Calculated properties

ordered LuW₀.₅Mo₀.₅ in P4mm, (100) plane strained biaxially by -1%
functional: r2SCAN
unit-cell edge length c: 7.931 Å
density ρ: 12.32 g cm⁻³
average nearest-neighbor distance: 2.833 Å
d_min(Lu–first shell): 2.972 Å
maximum distance from Lu to its first-shell neighbors: 3.630 Å
(100) out-of-plane strain: 0.397 %